Calculated properties

| formula | space group | case | method | result |
|---|---|---|---|---|
| LiAgAl2Se4 | I-42m | +1.8% shear strain between [110] and [001] | DFT-PBEsol | frequency of the lowest Γ-point optical mode (negative values denote imaginary frequencies) 53.76 1/cm; orientationally averaged electronic relative permittivity ε_r,∞ 6.087; long-wavelength index of refraction (isotropic average) 2.467 |
| Rb2HgF5 | P4/mmm | on the lattice of Cs2HgF5 | DFT-r2SCAN | frequency of the lowest Γ-point optical mode (negative values denote imaginary frequencies) -38.99 1/cm |
| AuLaO2 | R-3m | - | DFT-PBEsol | frequency of the lowest Γ-point optical mode (negative values denote imaginary frequencies) 82.84 1/cm |
| ordered Sn0.375Ge0.625 | Cm | +3% biaxial strain in the (001) plane | GFN1-xTB (tight binding) | frequency of the lowest Γ-point optical mode (negative values denote imaginary frequencies) 39.09 1/cm |